Computed values

## Be₂CdSe₄Zn (Pm)
optPBE-vdW results
formation enthalpy: -0.72 eV atom⁻¹

## Fe₃O₆V (R3)
r2SCAN results
remark: not the ground state; doubtful
cell volume per atom: 10.1 Å3/atom